DFT results

When a strontium-for-lanthanum substitution (SrLa) in LaY$_3$O$_6$ (space group R3, no. 146) (substituted fraction x = 1/4) is calculated with r²SCAN, the total magnetization of the cell is 1 μ_B and the largest atomic spin magnetic moment is 0.084 μ_B.
We ran TASK on a palladium-for-tungsten substitution (PdW) in WO$_3$ (space group P-42$_1$m, no. 113) (substituted fraction x = 1/8) and found that its total magnetization of the cell is 2 μ_B and its largest atomic spin magnetic moment is 0.824 μ_B.
When the neutral chlorine self-interstitial (Cl$_{i}$) in NaCl (supercell size: 32 atoms) is calculated with PBEsol, the total magnetization of the cell is 1 μ_B and the largest atomic spin magnetic moment is 0.345 μ_B.
We ran HSE06 on an antimony-for-tellurium substitution (SbTe) (site 3 of 6) in Cd$_4$Zn$_3$SeTe$_6$ (space group R3m, no. 160) (substituted fraction x = 1/18) (remark: doubtful: a missing or small moment may come from starting with too little spin, or none) and found that its total magnetization of the cell is 0.000 μ_B and its largest atomic spin magnetic moment is 0.000 μ_B.
When Y substituting for Mg in akimotoite (MgSiO3) (space group R-3) (1 in 8) is calculated with MS-PBEl, the total magnetization of the cell is 0.924 μ_B and the largest atomic spin magnetic moment is 0.519 μ_B.
When a neutral platinum vacancy (VPt) in CrMn$_2$Pt (space group P4/mmm, no. 123) (supercell size: 32 atoms) is calculated with r²SCAN (remark: doubtful: the cell may not be fully relaxed), the total magnetization of the cell is 94.03 μ_B.
When a neutral Br vacancy (3-fold site) in Cs2ThBr5I (space group I4mm) (36-atom cell) is calculated with r²SCAN+D3(BJ)-ATM, the total magnetization of the cell is 1 μ_B and the largest atomic spin magnetic moment is 0.363 μ_B.
When Bi substituting for Sn in MgSnF6 (space group R-3) (1 in 4) is calculated with LAK, the total magnetization of the cell is 1 μ_B.
We ran PBEsol on Ag substituting for Mg in MgCdZnO3 (space group C2/m) (1 in 6) and found that its total magnetization of the cell is 1 μ_B and its largest atomic spin magnetic moment is 0.402 μ_B.
We ran r²SCAN+rVV10 on a neutral Cl vacancy in Fr2NaFeCl6 (space group Fm-3m) (30-atom cell) and found that its total magnetization of the cell is 14 μ_B and its largest atomic spin magnetic moment is 4.005 μ_B.
We ran PBEsol on a neutral Cu interstitial in LuF3 (space group Pm-3m) (32-atom cell) and found that its total magnetization of the cell is 1 μ_B.
When a neutral N vacancy (next to 3 Al and 2 Sc) in ScAl2N3 (space group P-6m2) (48-atom cell) is calculated with HSE06 (remark: doubtful), the total magnetization of the cell is 0.500 μ_B and the largest atomic spin magnetic moment is 0.028 μ_B.
When a molybdenum-for-chromium substitution (MoCr) in Ba$_2$ZrCrO$_6$ (space group Fm-3m, no. 225) (substituted fraction x = 1/4) is calculated with HSE06, the total magnetization of the cell is 8 μ_B and the largest atomic spin magnetic moment is 2.624 μ_B.
When a neutral boron vacancy (VB) in AgBGeO$_4$ (space group I-4, no. 82) (supercell size: 28 atoms) is calculated with vdW-DF2 (remark: doubtful: the moment doesn't fit the electron count, so bands are partly filled on this k-mesh), the total magnetization of the cell is 1.199 μ_B and the largest atomic spin magnetic moment is 0.144 μ_B.
When a palladium-for-silicon substitution (PdSi) in β-cristobalite SiO$_2$ (space group I-42d, no. 122) (substituted fraction x = 1/16) is calculated with r²SCAN+rVV10, the total magnetization of the cell is 2 μ_B and the largest atomic spin magnetic moment is 0.834 μ_B.
We ran PBEsol on an antimony-for-copper substitution (SbCu) in cuprite Cu$_2$O (substituted fraction x = 1/16) (remark: doubtful) and found that its total magnetization of the cell is 0.284 μ_B and its largest atomic spin magnetic moment is 0.030 μ_B.
We ran r²SCAN on a neutral Ca-on-Rb antisite in RbCaCl3 (space group R3c) (40-atom cell) and found that its total magnetization of the cell is 1 μ_B and its largest atomic spin magnetic moment is 0.180 μ_B.
When a germanium-for-aluminum substitution (GeAl) (next to 3 P and 1 Sb) in ordered Ga$_{0.5}$Al$_{0.5}$P$_{0.75}$Sb$_{0.25}$ (space group P3m1, no. 156) (25% Ge substitution) is calculated with PBEsol (remark: doubtful), the total magnetization of the cell is 0.257 μ_B and the largest atomic spin magnetic moment is 0.079 μ_B.
When a neutral Lu vacancy in LuBiO4 (space group C2/c) (24-atom cell) is calculated with r²SCAN, the total magnetization of the cell is 3 μ_B and the largest atomic spin magnetic moment is 0.781 μ_B.
When an oxygen-for-fluorine substitution (OF) in LaCrF$_6$ (space group Fm-3m, no. 225) (substituted fraction x = 1/24) is calculated with r²SCAN, the total magnetization of the cell is 11 μ_B and the largest atomic spin magnetic moment is 2.542 μ_B.
We ran r²SCAN on a carbon-for-oxygen substitution (CO) in reidite (ZrSiO$_4$) (substituted fraction x = 1/16) and found that its total magnetization of the cell is 2 μ_B and its largest atomic spin magnetic moment is 0.936 μ_B.
When a chromium-for-aluminum substitution (CrAl) in AlSb (substituted fraction x = 1/16) is calculated with PBEsol, the total magnetization of the cell is 3 μ_B and the largest atomic spin magnetic moment is 3.167 μ_B.
When a lead-for-aluminum substitution (PbAl) in Rh2O3(II)-type Al$_2$O$_3$ (substituted fraction x = 1/16) is calculated with r²SCAN+rVV10 (remark: doubtful: the cell isn't fully relaxed), the total magnetization of the cell is 1 μ_B and the largest atomic spin magnetic moment is 0.216 μ_B.
We ran WC on a neutral tin vacancy (VSn) (site 1 of 2) in MgZnSn$_3$O$_8$ (space group Cm, no. 8) (supercell size: 26 atoms) and found that its total magnetization of the cell is 4 μ_B and its largest atomic spin magnetic moment is 0.702 μ_B.
We ran PBEsol+SOC on a strontium-for-yttrium substitution (SrY) in KYIn$_2$Cl$_6$ (space group R3, no. 146) (substituted fraction x = 1/4) and found that its total magnetization of the cell is 0.997 μ_B, its largest atomic spin magnetic moment is 0.355 μ_B and its maximum absolute m$_{orb}$ over all atomic sites is 0.001 μ_B.
When a neutral phosphorus vacancy (VP) (site 1 of 4) in PbP$_2$O$_6$ (space group P2$_1$/c, no. 14) (supercell size: 72 atoms) is calculated with vdW-DF, the total magnetization of the cell is 1 μ_B and the largest atomic spin magnetic moment is 0.516 μ_B.
We ran vdW-DF-cx+U on W substituting for V in tetragonal LaVO4 (space group I41/amd) (25% W) and found that its total magnetization of the cell is 0.999 μ_B and its largest atomic spin magnetic moment is 0.385 μ_B.
When a neutral oxygen vacancy (VO) (site 3 of 3) in Cs$_3$MnO$_3$ (space group P1, no. 1) (supercell size: 28 atoms) is calculated with r²SCAN, the total magnetization of the cell is 0.000 μ_B and the largest atomic spin magnetic moment is 3.547 μ_B.
When a neutral Ca vacancy in CaLaAsSe (space group R3m) (28-atom cell) is calculated with PBEsol (remark: doubtful: the moment doesn't fit the electron count, so bands are partly filled on this k-mesh), the total magnetization of the cell is 1.852 μ_B and the largest atomic spin magnetic moment is 0.298 μ_B.
When a neutral bromine vacancy (VBr) in Rb$_2$CdCl$_2$Br$_2$ (space group I4/mmm, no. 139) (supercell size: 35 atoms) is calculated with DD-r²SCANH (remark: doubtful), the total magnetization of the cell is 1 μ_B.
When a lutetium-for-hafnium substitution (LuHf) in Ba$_3$Hf$_2$O$_7$ (space group I4/mmm, no. 139) (substituted fraction x = 1/4) is calculated with PBEsol (remark: doubtful: the moment doesn't fit the electron count, so bands are partly filled on this k-mesh), the total magnetization of the cell is 0.556 μ_B and the largest atomic spin magnetic moment is 0.124 μ_B.
When Ag substituting for Cd (site 2 of 2) in Cd2InAl3O8 (space group Cm) (1 in 4) is calculated with WC, the total magnetization of the cell is 1 μ_B and the largest atomic spin magnetic moment is 0.285 μ_B.